At the r2SCAN level, Ba4ZrN4 [#2] (T/K = 300) shows a κL of 1.0 W m⁻¹ K⁻¹, an isotope-pure lattice thermal conductivity (LTC) of 1.0 W m⁻¹ K⁻¹, a polycrystalline lattice thermal conductivity (100 nm grain size) of 0.95 W m⁻¹ K⁻¹, a thermal diffusivity of the lattice of 0.64 mm²/s, a constant-volume heat capacity of 1.63 MJ/(m³ K) and an anharmonic linewidth/frequency (heat-capacity-weighted, %) of 6.7.
At the r²SCAN+rVV10 level, HfTiS6 [#6] (T/K = 600) shows a lattice thermal conductivity along the a axis of 3.6 W m⁻¹ K⁻¹, a b-axis lattice thermal conductivity of 6.8 W m⁻¹ K⁻¹ and a LTC along the c-axis of 0.82 W m⁻¹ K⁻¹.